1. MgZn2O3 (#156), neutral Zn self-interstitial, 36-atom supercell, referenced to the pure elements: DFT (PBEsol) energy of formation 3.33 eV
2. HfTiC2 (#166), neutral vacancy on the C sublattice, 28-atom supercell, referenced to the pure elements: MACE-MPA-0 (machine-learned potential) energy of formation 0.87 eV
3. Sc2O2Se (#139), neutral vacancy on the Sc sublattice, 45-atom supercell, referenced to the pure elements: DFT (r2SCAN) energy of formation 9.50 eV
4. GaAl2N3 (#8), neutral vacancy on the Ga sublattice (site 2 of 2), 24-atom supercell, referenced to the pure elements: r2SCAN+D3(BJ) (remark: doubtful: it includes the strain energy of another functional's geometry) energy of formation 7.53 eV
5. stannite-type CuZn2InSe4, neutral Cu-on-Se antisite, 32-atom supercell, referenced to the pure elements: PET-OMat-S (machine-learned potential) energy of formation 3.15 eV
6. 4H-ZnS (P63mc), neutral F interstitial, under +2.4% of biaxial strain in the (0001) plane, 32-atom cell, S-rich: SevenNet-0 (machine-learned potential) energy of formation -1.59 eV
7. HfZrS4 (P-3m1), neutral Hf interstitial, 24-atom cell, from the pure elements: SCAN (remark: doubtful: it includes the strain energy of another functional's geometry) energy of formation -1.57 eV
8. Ba2NbSnO6 (#123), neutral vacancy on the Ba sublattice, 30-atom supercell, referenced to the pure elements: DFT (PBE) energy of formation 3.96 eV